- Ba24CrW7O48 (space group Fm-3m): hybrid DFT (HSE06) density ρ 6.56 g/cm3, energy above the lowest-energy combination of other phases 129 meV/atom
- NdAu2Al2 (space group P4/nmm): DFT (r2SCAN) density ρ 9.75 g/cm3, energy above the lowest-energy combination of other phases -58 meV/atom, DOS(EF) 0.46 per eV per atom